Simulation summary

With ωB97M-V/SMD//B3LYP-D4, we obtain for the wet-etch step in which aqueous F⁻ breaks the Ti-O bond of the TiO2 cluster model Ti(OH)F2-OTi(OH)3 (3 additional explicit waters, etchant concentration 1 mol/L, via initial coordination of the entering group to the metal) (remark: this method missed its lab check; no saddle was found, so a constrained structure stands in for it; includes the metal's uptake of water; the metal may hold too few waters; forms with a further bridge, which can be much lower, were left out) an electronic energy of the third transition state relative to the separated reactants (Ti-O breaks) of -104.6 kJ/mol.
Calculations on Si–N bond cleavage by aqueous H2PO4⁻ in the silicon nitride cluster model Si(NH2)2F-NHSiH3 (3 additional explicit H₂O, etchant at 1 mol L⁻¹, associative reaction path) with ωB97M-V/SMD//B3LYP-D4 (remark: this method missed its lab check; no saddle was found, so a constrained structure stands in for it) yield an electronic energy of the third transition state relative to the separated reactants (Si-N breaks) of -38.5 kJ/mol.